Simulation summary

HSE06 predicts that an O dopant on a Sb site (O(Sb)) in Al8SbAs7 (F-43m, cubic) has an E_ZPL (hole capture, initial charge 0) of 1.19 eV, a reorganisation energy λ for hole capture by a centre of charge 0 of 0.47 eV, an avg. phonon energy (h⁺ capture at q = 0) of 33 meV, a lower limit on the Huang–Rhys factor for hole capture by a center of charge 0 of 14.6, a classical hole capture barrier from the configuration coordinate diagram (initial charge 0) of 0.27 eV and a luminescence peak if a centre of charge 0 captures a hole radiatively of 0.72 eV.
HSE06 gives a (10-12)-oriented surface of SrMg2P2 (strontium magnesium phosphide) (P-3m1, trigonal) (terminated by a half layer of Sr, with Mg beneath, from the bulk band edges) an ionisation energy of 3.68 eV.
r2SCAN with HSE06 band edges gives a Ba monovacancy (V(Ba)) in Ba4PtTi2O10 (barium platinum titanium oxide) (Cmce, orthorhombic) (8f site at (0, 0.23, 0.1), most favorable growth conditions for the defect) (remark: further charges may be stable) an E_f(q = -1, EF = E_VBM) of 3.59 eV and an E_f(q = -2, EF = E_VBM) of 4.50 eV.
r2SCAN with HSE06 band edges predicts that a Ba monovacancy (V(Ba)) in Ba5Pt2O9 (barium platinum oxide) (P321, trigonal) (position 1a, x/a = 0, y/b = 0, z/c = 0) (remark: further charges may be stable) has a number of unpaired electrons per defect of charge -1 of 1 and a number of unpaired electrons per defect of charge -2 of 0.00.